Calculated properties

AlNi2Pd (space group P4/mmm) by DFT (PBEsol) → bulk modulus K 196 GPa
SrPb2Sb2 (space group R-3m) by DFT (PBEsol) → formation energy from the elements -0.42 eV atom⁻¹
Cd2Zn6S5Te3 (space group P3m1) by r2SCAN meta-GGA → formation energy from the elements -0.70 eV atom⁻¹
PtPd2C2 (space group C2) by PET-OMat-S (machine-learned potential) → bulk modulus K 177 GPa
CrRb3H6 (space group Fm-3m) by r2SCAN meta-GGA (remark: without LO-TO splitting) → ω_max(Γ) 1589 cm⁻¹
CuAuSn8 (space group C222) by r2SCAN meta-GGA → unit-cell edge length a 6.409 Å, b lattice parameter 12.00 Å, lattice parameter c 6.435 Å, theoretical density 8.124 g/cm³, mean nearest-neighbor separation 2.796 Å
Ga3Pd2RhLa3 (space group P-62m) by LAK → calculated VBM–CBM gap 0.00 eV
C5H7N11O6 (space group P-1), at 2 GPa by rVV10 → lowest q = 0 optical phonon frequency ν_opt (minus sign if imaginary) 51.07 cm⁻¹
NbZr4C3N2 (space group R-3m) by SevenNet-0 (machine-learned potential) (remark: without LO-TO splitting) → ω_max(Γ) 599 cm⁻¹
Ni2TiZr2Si3 (space group Cmc21) by r2SCAN meta-GGA → volume per atom 14.9 A^3/atom
V2LuLaO8 (space group I-4m2), -1.6% biaxial strain in the (100) plane by r2SCAN meta-GGA → strain energy 8.080 meV per atom, average in-plane normal stress (+ tensile, − compressive) -5.525 GPa
Sn2Pd4Mg3 (space group P-3m1) by r2SCAN meta-GGA → D(E) averaged from about 0.2 eV below to about 0.2 eV above E_F 0.286 states/eV per atom